Calculated properties

r²SCAN gives neutral antisite zinc on the germanium sublattice in ordered Ru2ZnSn0.5Ge0.5 (P4/mmm, no. 123) (supercell of 32 atoms) a mean radial shift ⟨Δr⟩ of the defect's first neighbours (negative if inward) of 0.055 Å and a largest atomic shift in the host crystal of 0.073 Å.